## NaGaTe₂ in I4̄2d, no. 122
r²SCAN+rVV10 results
net magnetic moment: 0.0 μB/atom

## CeNBr in P4/nmm, no. 129
r²SCAN+rVV10 results
net magnetic moment: 0.0 μB/atom

## Li₃AuS₂ in Ibam, no. 72
r²SCAN+rVV10 results
net magnetic moment: 0.0 μB/atom

## Hf₃Ir₃GeSi₂ in P6̄2m, no. 189
DFT (r2SCAN) results
net magnetic moment: 0.0 μB/atom

## Cs₂HgS in P3m1, no. 156
r²SCAN+rVV10 results
net magnetic moment: 0.0 μB/atom

## KMnP in P4/nmm
DFT (r2SCAN) results
net magnetic moment: 0.0 μB/atom

## LiV₃N₄ in Cmmm, no. 65
DFT (r2SCAN) results
net magnetic moment: 0.0 μB/atom

## IClF₂ in Pnma, no. 62
r²SCAN+D4 results
net magnetic moment: 0.0 μB/atom

## Na₂Pt₃Se in R3̄m, no. 166
DFT (PBEsol) results
net magnetic moment: 0.0 μB/atom

## KLuTe2 in R-3m
r²SCAN+rVV10 results
net magnetic moment: 0.0 μB/atom

## 1T-zirconium diselenide in P3̄m1, no. 164
r²SCAN+D4 results
net magnetic moment: 0.0 μB/atom

## NaCuSb2S4 in Pmn21
r²SCAN+rVV10 results
net magnetic moment: 0.0 μB/atom

## TiPtAl in P6₃/mmc, no. 194
DFT (r2SCAN) results
net magnetic moment: 0.0 μB/atom

## BaNbSbO₆ in Pc, no. 7
DFT (r2SCAN) results
net magnetic moment: 0.0 μB/atom

## RbAuTe in P6̄m2, no. 187
r²SCAN+rVV10 results
net magnetic moment: 0.0 μB/atom

## Tl₂SiF₆ (thallium hexafluorosilicate) in F4̄3m, no. 216
DFT (r2SCAN) results
net magnetic moment: 0.0 μB/atom